DFT results

Calculations on Rb3SeS2 (space group Pbam) with r2SCAN+rVV10 yield a calculated energy band gap of 1.69 eV.
Calculations on a (201) slab of NiBe (space group P2_13) (no spin) with r2SCAN yield a WF of 4.46 eV.
With r2SCAN, we obtain for Ag2ScRuO5 (space group I4mm) a density of 6.17 g cm⁻³, a decomposition energy ΔEd (compound minus competing phases) of 289 meV atom⁻¹, a cohesive energy of 4.63 eV/atom and a Fermi-level density of states of 0.23 per eV per atom.
Calculations on LaCu5Si (space group C2/m) with r2SCAN yield a volume per atom of 15.6 Å^3/atom.